Mg₂InNbO₆ (R3, #146)
functional: r2SCAN
highest linear electro-optical (Pockels) coefficient: 7.67 pm/V
max. electro-optic FOM (n³r): 63.6 pm/V
maximum electro-optic figure of merit n³r/ε (ε along the field): 3.28 pm/V

Gd₂Si₂O₇ (gadolinium pyrosilicate) (C2/m, #12), at 600 K
functional: r2SCAN
intragranular κ_lat along the a axis (grain size 100 nm): 3.4 W/(m·K)
b-axis lattice thermal conductivity of a single 100 nm grain: 1.7 W/(m·K)
c-axis lattice thermal conductivity of a single 100 nm grain: 2.3 W/(m·K)